Calculations on Al2La [Fd-3m, No. 227] with RPBE + defect scattering theory (remark: not checked against measurements; this defect holds the excess only below a site fraction of about 3e-05 at 400 °C) yield a ρ_0 per at.% excess Al (dilute limit, La vacancies) of 48.4 μΩ cm. Calculations on Al3Ti [I4/mmm] (D022 structure) with RPBE + defect scattering theory (remark: not checked against measurements) yield a residual resistivity per at.% excess Al in the dilute limit, with Al_Ti antisite defects of 28.6 μΩ cm and an off-stoichiometry residual resistivity coefficient per at.% Ti excess, for Ti atoms occupying 2b Al sites at low defect concentration of 7.43 μΩ cm. Calculations on Al3Hf [I4/mmm] (D022 structure) with r2SCAN + defect scattering theory (remark: not checked against measurements; this defect holds the excess only above a site fraction of about 9e-05 at 400 °C) yield a residual resistivity per at.% excess Al in the dilute limit, with Al_Hf antisite defects of 27.0 μΩ cm.